zinc-blende Si₀.₅Ge₀.₅, C atom occupying a Si lattice site paired with a vacant Si site, an ordered alloy, charge +1, spin 1/2, about Cs symmetry, nucleus: Ge with 1 C at 2.08 Å and 3 Si at 2.44 Å, 3.41 Å from the atom with the most spin / DD-PBE0 on HSE06 geometries (remark: sensitive to the k-mesh; the isotropic part lacks core polarization) / a_iso(⁷³Ge): -7.36 MHz / uniaxial part (A∥ − A_iso)/2 of the Ge-73 hyperfine tensor: -1.28 MHz
amorphous Ta₂O₅ with 4.7×10¹⁴ OH/cm², reaction Ru(acac)3 → Ru(acac)2* + acac* (Ru(acac)3 = tris(acetylacetonato)ruthenium), 1.27 nm² surface unit cell, gas-phase pressure of 10 Pa / transition-state theory on optB88-vdW//r²SCAN+rVV10 (remark: r2SCAN+rVV10 missed its lab check on sticking probabilities; a lower path may exist; crowded by its periodic images; one patch of a glass that a learned potential made; other bonds change too; the saddle may be that of another motion; the slab has a lower form; with estimated vibrations) / log10(k/s⁻¹) from the adsorbed state at 250 °C: -8.9
the gas-phase dissociation MoO2EtCl⁺ → MoO2Et⁺ + Cl / ωB97M-V//ωB97X-D3(BJ) (remark: not checked against measurements) / energy change on dissociation at 0 K: 2.56 eV
gas-phase dissociative electron attachment e⁻ + SnMeF → SnF + CH3⁻ / B2GP-PLYP-D3(BJ)//ωB97X-D3(BJ) (remark: not checked against measurements) / thermochemical onset at 0 K: 2.42 eV
wurtzite AlN with Zn on 4.17% of the cation sites and Zr on 4.17% of the cation sites, stress-free, one quasi-random Al44Zn2Zr2N48 cell / DFT (r2SCAN) / ε_⊥^S (static, E ⊥ c): 8.28 / κ_33 (static, fixed strain): 10.08
reaction Co(iPr-amd)2* + O* → Co(iPr-amd)* + CH3CH(CH3)NC(CH3)(O)NCH(CH3)CH3* on Co(0001), iPr-amd: N,N'-diisopropylacetamidinate / harmonic transition-state theory on rev-vdW-DF2 (remark: this method missed its lab check on barriers; the barrier may be far too high, as the path may not begin at the reactant's lowest pose; only an estimate, as no saddle converged) / log10 of the forward rate constant in s⁻¹ at 200 °C, per site at unit coverages: -19.3 / log10 of the forward rate constant in s⁻¹ at 300 °C, per site at unit coverages: -14.0 / log10 of the forward rate constant in s⁻¹ at 400 °C, per site at unit coverages: -10.4 / base-10 logarithm of the per-site reverse rate constant in s⁻¹ at 300 °C and unit coverages: -5.7
InGaZnO₄ quenched into the amorphous state at 270 K ps⁻¹, H atom (of a hydroxyl; nearest O at 0.990 and 1.85 Å; its O has In at 2.18 Å (which has 5 O), In at 2.20 Å (5 O), Zn at 2.45 Å (4 O)) at an O vacancy holding two H (charge +2; as one H on metal and a hydroxyl; the missing O was bonded to 2 In and 2 Ga; nearest metals Ga at 1.8 Å, In at 2.0 Å, Ga at 2.4 Å, In at 2.6 Å and In at 3.7 Å) / HSE06 on r²SCAN geometries (remark: such values missed their lab check, which had only other elements; a learned potential made the glass) / ²H quadrupole coupling constant C_Q: 0.223 MHz / asymmetry parameter η of the electric field gradient tensor: 0.02
amorphous In-Ga-Zn-O (In:Ga:Zn = 4:2:3), O atom (bonded to 3 In; 2.69 Å from the defect) at interstitial H (charge -1; as a hydroxyl; nearest metals In at 2.6 Å, In at 2.8 Å, Zn at 2.8 Å, In at 2.9 Å and Zn at 3.0 Å) / HSE06 on r²SCAN geometries (remark: such values missed their lab check; a learned potential made the glass; it may ionize in a larger cell; metals trap two of the electrons, and in HSE06 such forms are almost never as stable as charge +1) / NQCC C_Q for ¹⁷O: 5.43 MHz
H2O adsorbed on zinc-blende ZnS(110), with one H2S for each top Zn, a third of them split into SH and H, undissociated, 0.82 molecules/nm² / r²SCAN+rVV10 (remark: the surface is metastable, as it has a lower form) / distortion energy of the surface on adsorption: 0.12 eV / adsorbate distortion energy: 0.01 eV / adsorbate-slab interaction energy, excluding deformation energies: -0.64 eV / non-local van der Waals contribution to the adsorption energy: -0.09 eV / adsorption ΔZPE: 0.08 eV / highest normal-mode wavenumber of the adsorbate in the harmonic approximation: 3728 cm-1
the gas-phase dissociative electron attachment e⁻ + SnH3(SiMe3) → SnH2(SiMe3) + H⁻ / B2GP-PLYP-D3(BJ)//ωB97X-D3(BJ) (remark: not checked against measurements) / thermochemical onset at 0 K: 2.52 eV
sliding α-In₂Se₃ vdW bilayer (outer cation planes fourfold coordinated, initial stacking AbBcA BaCcB, final stacking AbBcA CbAaC), site letters run upward through the stack, cations lowercase and anions uppercase / r²SCAN+rVV10 (remark: not checked against measurements; a layer's own planes slip at some shifts, so it may keep its form only by symmetry) / lattice constant (fixed at the monolayer value): 4.028 Å / change in electrostatic potential difference across the slab (vacuum above minus vacuum below): -35.1 mV / reversible 2D polarisation P_⊥ (half the absolute change in perpendicular dipole moment per unit area): 0.155 pC/m / interlayer binding energy per unit area: 16.15 meV/Å^2 / maximum lateral force per unit area during interlayer sliding: 336 MPa
Σ31 (7-32)[11-2] symmetric tilt grain boundary in CsCl-type RhAl / DFT (r2SCAN) (remark: not checked against measurements) / separation energy: 3.18 J/m^2
Ru(0001) bearing 6.0 terrace Cl per nm², etch step *RuCl3 + *Cl → RuCl4(g) (the Ru is an adatom, and takes Cl from the terrace), 1.01 nm² surface cell / RPBE//r²SCAN+rVV10 (remark: not checked against measurements) / forward activation energy: 0.00 eV / reverse barrier height referenced to the adsorbed products: 0.36 eV
gas-phase reaction SiF3(NiPr2) → SiF3(NHiPr) + propene / transition-state theory on ωB97M(2)//PBE0-D3(BJ) (remark: not checked against measurements) / log10(k∞/s⁻¹) at 200 °C: -19.1 / log10(k∞/s⁻¹) at 300 °C: -13.4 / log10(k∞/s⁻¹) at 400 °C: -9.4
reaction Al(CH₃)₃* + TaBr₅* → Al(CH₃)₃Br* + TaBr₄* on the Al-terminated Al₃Ta(110) surface / optB88-vdW//rev-vdW-DF2 (remark: the same calculation in rev-vdW-DF2 missed its lab check; close to its periodic image, so may depend on the cell's size; only an estimate, as no saddle converged; further bonds break past the saddle) / energy barrier measured from the isolated adsorbed reactants: 0.57 eV
PF₃ on Si-terminated RhSi(011) (MnP prototype, axes b < a < c) / detailed balance with unit sticking on optB88-vdW//rev-vdW-DF2 (remark: the same calculation in rev-vdW-DF2 missed its lab check on binding energies) / log10(k_des/s⁻¹) at 200 °C: 4.9 / log10(k_des/s⁻¹) at 300 °C: 6.9 / log10(k_des/s⁻¹) at 400 °C: 8.2
epitaxial Os strained to the in-plane lattice of Al(110) / r²SCAN+rVV10 / equi-biaxial in-plane strain referenced to volume-matched fcc (110) (positive = tensile): 4.5 %
gaseous Ni(PF3), name: (trifluorophosphine)nickel / B2GP-PLYP-D3(BJ)//ωB97X-D3(BJ) (remark: not checked against measurements; the double hybrid and the other functionals disagree) / first vertical ionization energy: 8.99 eV / IE_ad: 8.35 eV
Σ5 (210) symmetric tilt boundary with [001] tilt axis in face-centered cubic rhodium / DFT (r2SCAN) / radius of the largest sphere that contains no nucleus: 2.20 Å
H_i defect in amorphous In-Ga-Zn oxide, cation ratio In:Ga:Zn = 4:1:1, q = +1, H attached to an O that binds Ga at 1.96 Å, In at 2.28 Å and In at 2.35 Å, with the second-nearest O 2.37 Å from H / DFT (r2SCAN) (remark: a learned potential made the glass; this method's wavenumbers just missed their lab check) / harmonic ν(O-H): 3654 cm-1 / d_O-H: 0.972 Å / Bader charge of the hydrogen atom: 0.60 e
α-Al2O3 (R-3c), Sc migration by the vacancy mechanism, path: the lowest for long-range travel, on Al's site, paired with a vacancy of Al, charge -3 / DFT (r2SCAN) (remark: not checked against measurements) / diffusion barrier: 2.48 eV
Ru in place of one Al atom 1.1 Å below the Al-terminated Al3Ti(110) surface / r²SCAN+rVV10 on rescaled rev-vdW-DF2 geometries (remark: the same calculation in rev-vdW-DF2 missed its lab check on pure metals) / Ru_Al defect formation energy with chemical potentials from solid Ru and solid Al: 0.00 eV / segregation energy relative to the equivalent site 4.0 Å below the surface (negative if this site is favored): -0.82 eV
polar orthorhombic (Pca21) ZrO₂ with Gd on 6.25% of the cation sites and compensating vacancies on 1.56% of the O sites, (001)-oriented film at +3% epitaxial strain, biaxial, one Zr₃₀Gd₂O₆₃ special quasirandom structure, uniform switching in which polar layers become spacers and vice versa / r²SCAN+rVV10 (remark: this method missed its lab check; the path passes a structure below both polar states; real films switch at far lower fields) / intrinsic coercive field from the maximum slope of the switching path, forward: 20.1 MV/cm / intrinsic switching field from the maximum slope of the energy path, backward: 31.7 MV/cm
amorphous Ga-Zn oxide (Ga:Zn = 1:2), Zn atom (with a share of the trapped electrons; neighbours O at 2.00, 2.01 and 2.04 Å; nearest metal Ga at 2.36 Å; 4.55 Å from the defect) at interstitial H (charge -1; as a hydroxyl; nearest metals Ga at 2.3 Å, Ga at 2.5 Å, Ga at 2.6 Å, Zn at 3.1 Å and Zn at 3.1 Å) / LAK ΔSCF on r²SCAN geometries (remark: not checked against measurements; a learned potential made the glass; metals trap two of the electrons, and in HSE06 such forms are almost never as stable as charge +1; without the cell's charged background, about 0.2 eV higher per unit of positive charge) / Zn 2p core-level shift (CLS) from the mean Zn binding energy in the pristine film: -0.42 eV
gaseous GaBr3(NCMe)⁺, doublet, cation of: (acetonitrile)tribromogallium / ωB97X-D3(BJ) / shortest central atom–ligand distance d(Ga–Br): 2.219 Å / maximum centre-to-ligand Ga–Br distance: 2.353 Å / Ga–N separation: 1.974 Å / smallest angle subtended at gallium by two bonded bromine atoms: 76 deg / maximum Br–Ga–Br valence angle: 127 deg / minimum Br-Ga-N angle: 106 deg
gas-phase reaction Al(N(CH3)2)3 → AlH(N(CH3)2)2 + CH3NCH2 / CCSD(T)//PBE0-D3(BJ) (remark: the same calculation in ωB97M-V missed its lab check on main-group barriers) / one-step enthalpy of activation, 298 K: 184.6 kJ/mol
polar o-Hf₀.₅Zr₀.₅O₂ co-doped on the cation sublattice with Al (12.5%) and W (6.25%), mechanically free, single Hf₁₃Zr₁₃Al₄W₂O₆₄ SQS, monodomain, long axis as 1, polarization as 3, sign of P taken from the fluorite reference / DFT (PBEsol) (remark: not checked against measurements; uncertain, as one strain is very soft) / piezoelectric coefficient d33: -4.1 pm/V / piezoelectric coefficient d31: -15.5 pm/V / piezoelectric coefficient d32: -3.5 pm/V / piezoelectric coefficient d15: -17.8 pm/V / piezoelectric coefficient d24: 9.2 pm/V
the gas-phase reaction SbH2(NEtMe) → SbH3 + MeN=CHMe / transition-state theory on ωB97M-V//PBE0-D3(BJ) (remark: not checked against measurements) / log10(k∞/s⁻¹) at 200 °C: -15.8 / log10(k∞/s⁻¹) at 300 °C: -10.6 / log10(k∞/s⁻¹) at 400 °C: -7.0
OH-terminated α-cristobalite SiO₂(101) bearing 4.9 single Si–OH groups per square nanometer, Ti atom (bonded to 4 O, and to O of the surface) of intact adsorbed Ti(OEt)4, coverage 0.61 × 10¹⁴ cm⁻² / HSE06 ΔSCF on r²SCAN+rVV10 geometries (remark: its lab check passed, but had no case like this; its calibration, in a metal, may not carry over; less sure for a transition metal in a compound) / Ti 2p3/2 BE (vs. E_vac of the adsorbate-free surface, one-point calibration to experiment): 462.78 eV
MeNH2 adsorbed on hydroxylated anatase TiO2(001), with 4.7 terminal OH per nm², coverage 0.78 per nm², reacted: CH6N (with H from the surface, unbound) / rev-vdW-DF2//r²SCAN+rVV10 (remark: not checked against measurements; the real surface's reconstruction is left out; other products may be lower) / reactive adsorption energy from the gas (negative if exothermic): -1.15 eV
TaN (P-6m2), C trapped at a vacancy of N, C next to 6 Ta, including the vacancy's formation, C taken from diamond, removed N referred to the pure element / RPBE on rescaled r²SCAN geometries (remark: not checked against measurements) / solution energy without ZPE correction: 0.86 eV
polar orthorhombic (Pca21) HfO2 with Ba on 3.12% of the cation sites and compensating vacancies on 1.56% of the O sites, (001) film at +1% biaxial strain, one quasi-random Hf31BaO63 cell / r²SCAN+rVV10 (remark: not checked against measurements) / lattice parameter a: 5.305 Å / lattice constant b: 5.069 Å / c-axis lattice constant: 5.041 Å